First-principles data

crystal  space group  functional  result
rhombohedral K4La3YS8  R-3m  DFT-HSE06  theoretical energy gap including spin-orbit interaction 3.32 eV
monoclinic NbTe4I  P2_1/c  r2SCAN+rVV10  mean atomic volume 33.4 Å³/atom
tetragonal MgZrTi2N  P4/mmm  DFT-r2SCAN  ħω_p (intraband, unscreened) 3.06 eV; lowest principal unscreened plasma frequency 2.94 eV; lowest bulk plasmon energy 15.83 eV; α_s (opaque sample) 46 %; visible light transmittance of a 10 nm film 24 %; spectral extent of optical hyperbolicity 0.00 eV
hexagonal CsGdSeS  P-6m2  r2SCAN+rVV10  splitting between the top valence band and the next same-spin band 0.00 eV
Ca3Ni4Ga7  C2/m  DFT-r2SCAN  interband imaginary permittivity ε″ at 0.5 eV 94; interband imaginary permittivity ε″ at 0.75 eV 64; interband imaginary permittivity ε″ at 1 eV 41; interband imaginary permittivity ε″ at 1.25 eV 31; interband imaginary permittivity ε″ at 1.5 eV 26; interband imaginary permittivity ε″ at 2 eV 19
rhombohedral BaSrMgRh  R3m  r2SCAN+rVV10  ħω_p (intraband, unscreened) 2.72 eV; lowest bulk plasmon energy 6.25 eV; localized surface plasmon resonance quality factor −ε_1/ε_2 at 633 nm 0.23; α_s (opaque sample) 46 %; visible light transmittance of a 10 nm film 38 %; spectral extent of optical hyperbolicity 0.00 eV
orthorhombic ordered ScIn1.5Ga1.5  Pmmm  DFT-r2SCAN  electron occupation of the 4s subshell per gallium atom 1.2; mean energy of the filled gallium 4s states measured from the Fermi level -6.10 eV; electron occupation of the 4p subshell per gallium atom 2.1; mean energy of the filled gallium 4p states measured from the Fermi level -3.45 eV
Zn3Ga2Cr12S24  I-4m2  DFT-r2SCAN  net magnetic moment μ 0.29 μB/atom
trigonal Ba3YSn2O9  P-3m1  DFT-r2SCAN  mean atoms-in-molecules (AIM) basin volume for Ba 23.0 Å^3; mean atoms-in-molecules (AIM) basin volume for Y 11.6 Å^3; mean atoms-in-molecules (AIM) basin volume for Sn 9.6 Å^3; mean atoms-in-molecules (AIM) basin volume for O 14.1 Å^3
CoPt2Cu  R-3m  DFT-r2SCAN  mean atoms-in-molecules (AIM) basin volume for Co 10.6 Å^3; mean atoms-in-molecules (AIM) basin volume for Pt 16.3 Å^3; mean atoms-in-molecules (AIM) basin volume for Cu 11.1 Å^3
cubic Ti3RhAl2N  Fd-3m  DFT-r2SCAN  ħω_p (intraband, unscreened) 2.19 eV; lowest bulk plasmon energy 18.50 eV; localized surface plasmon resonance quality factor −ε_1/ε_2 at 633 nm 0.21; α_s (opaque sample) 43 %; visible light transmittance of a 10 nm film 31 %; mean imaginary part of the interband dielectric function from 800 to 2500 nm 43
Ti6Ni7Ga16  Fm-3m  DFT-r2SCAN  mean atoms-in-molecules (AIM) basin volume for Ti 11.3 Å^3; mean atoms-in-molecules (AIM) basin volume for Ni 13.5 Å^3; mean atoms-in-molecules (AIM) basin volume for Ga 15.3 Å^3
orthorhombic ZrNi2Ga4  Pnma  DFT-r2SCAN  Fermi-level DOS projected onto Zr 4d orbitals (per eV per Zr atom) 0.87; Fermi-level DOS projected onto Ni 3d orbitals (per eV per Ni atom) 0.36; Fermi-level DOS projected onto Ga 4s orbitals (per eV per Ga atom) 0.035; Fermi-level DOS projected onto Ga 4p orbitals (per eV per Ga atom) 0.24
tetragonal Sc3PdAl12  P4/mmm  DFT-r2SCAN  C11 192 GPa; C12 50.5 GPa; C13 55.5 GPa; C33 188 GPa; C44 76.7 GPa; C66 72.5 GPa
YPd2Ga4  Pnma  DFT-r2SCAN  electron occupation of the 4d subshell per yttrium atom 2.2; mean energy of the filled yttrium 4d states measured from the Fermi level -2.65 eV; electron occupation of the 4d subshell per palladium atom 9.2; mean energy of the filled palladium 4d states measured from the Fermi level -3.81 eV; electron occupation of the 4s subshell per gallium atom 1.1; mean energy of the filled gallium 4s states measured from the Fermi level -6.61 eV
ZrNiGa2  Cmcm  DFT-r2SCAN  electron occupation of the 4d subshell per zirconium atom 3.1; mean energy of the filled zirconium 4d states measured from the Fermi level -2.64 eV; electron occupation of the 3d subshell per nickel atom 8.8; mean energy of the filled nickel 3d states measured from the Fermi level -2.52 eV; electron occupation of the 4s subshell per gallium atom 1.1; mean energy of the filled gallium 4s states measured from the Fermi level -7.50 eV